First-principles data

hydroxylated anatase TiO2(001), with 4.7 terminal OH per nm², Ti atom (in C3H9O3Ti; bonded to 3 O, and to 2 O of the surface) of the adsorbed product of the step O-H* + Ti(OMe)4 → O-Ti(OMe)3* + MeOH, coverage 0.78 per nm²; r2SCAN ΔSCF on r2SCAN+rVV10 geometries (remark: not checked against measurements; the real surface's full reconstruction is left out; the product may have lower forms; less sure for a transition metal in a compound); core-level Ti 2p3/2 binding-energy shift (relative to Ti bonded to 4 O in gaseous Ti(OMe)4): 0.42 eV; initial-state part of the Ti 2p3/2 shift (relative to Ti bonded to 4 O in gaseous Ti(OMe)4): 1.73 eV; final-state (screening) part of the Ti 2p3/2 shift (relative to Ti bonded to 4 O in gaseous Ti(OMe)4): -1.31 eV